Calculated properties

1. gas-phase reaction Ge(NEtMe)4 → GeH(NEtMe)3 + MeN=CHMe: PBE0-D3(BJ) transition-state imaginary wavenumber (magnitude) 845 1/cm, internuclear distance of the partially broken C-H bond in the activated complex 1.478 Å, internuclear distance of the partially broken Ge-N bond in the activated complex 2.256 Å, d_TS(Ge-H), forming bond 1.781 Å
2. GaN, vacant gallium site paired with substitutional iron on the gallium site, charge -2, spin 3, about C1 symmetry, nucleus: Ga with 4 N at 1.90 to 1.96 Å, 3.17 Å from the atom with the most spin: DD-PBE0 on HSE06 geometries (remark: the isotropic part lacks core polarization) gallium-69 contact hyperfine constant -8.41 MHz, dipolar hyperfine coupling T(⁶⁹Ga) (A∥ = A_iso + 2T) 1.12 MHz